crystal  symmetry  functional  m*_DOS,e [mₑ]  effective electron mass mn* in the direction of lowest mass [mₑ]  maximum directional electron effective mass [mₑ]  CB to CB+1 separation ΔE at the CBM k-point [eV]  m*_DOS,h [mₑ]  effective hole mass mh* along the direction of smallest mass [mₑ]
Cd5Te4Cl2  C2  r2SCAN+rVV10  0.13  0.12  0.16  0.63  1.28  0.47
PbLuCuS3 (lead lutetium copper sulfide)  Cmcm  r2SCAN  1.824  0.43  0.906  0.50  3.076  1.155
ordered Cd0.5Zn0.5GeO3  C2/c  r2SCAN  0.29  0.27  0.31  3.30  7.13  2.40
CuTe2Br  P2_1/c  r2SCAN+rVV10  0.78  0.54  1.87  0.63  3.91  1.18